The reaction Hf-O + HBr → Hf-Br + H-O of one molecule with one Hf-O bond in amorphous Hf2Si2O5N2 (at one 2.02 Å bond picked for a low transition state, with the attacked Hf bonded to 3 O and 2 N, and the leaving O to 1 Si and 1 Hf at an angle of 104° to the bond, at the transition state) was studied in r²SCAN+rVV10 (remark: a learned potential made the glass; the attacked bond doesn't fully break), where its QTAIM charge of the attacked Hf center equals 2.53 e, its Bader charge on the leaving O atom equals -1.50 e, its net atomic charge of the molecule's Br from Bader analysis equals -0.23 e and its net Bader charge on the transferring H equals 0.27 e.